Simulation summary

According to DFT-PBE, CaZn₃O₄ in Cm, No. 8 has an average distance from the Ca site to its 4 nearest neighbors of 2.193 Å.
According to DFT-PBEsol, Ca₄Se₃Te in Cm, No. 8 has an average distance from the Ca site to its 4 nearest neighbors of 2.870 Å.